Computed values

compound; case; functional; remark; share of the conduction band edge on Tc [%]; spin splitting of the conduction band edge (minority minus majority) [eV]
Tc-doped 2H-MoS2 (P63/mmc) with 4.17% of Mo sites substituted (7.7×10²⁰ cm⁻³); bulk layered crystal, periodic array of neutral dopants, at the undoped r2SCAN+rVV10 lattice, site symmetry mm2, no spin-orbit coupling; TASK on r2SCAN+rVV10 geometries; "not checked against measurements; another form is close in energy, and other methods may prefer it"; 2.5; 0.003